At the HSE level, a defect pair of Al on the Ga site and F at an interstitial site (Al_Ga–F_i) in InGaZnO4 (IGZO) (space group #10) (an ordered alloy) (remark: Al_Ga–F_i(+1) can rearrange into a lower defect; Al_Ga–F_i can rearrange into a lower defect) shows a total magnetic moment in charge state +1 of 2 Bohr magnetons.
At the HSE level, B on Si's site next to S on Si's site in diamond cubic Si (space group Fd-3m) shows a total magnetic moment in charge state +1 of 0 Bohr magnetons and a total magnetic moment in charge state 0 of 1 Bohr magnetons.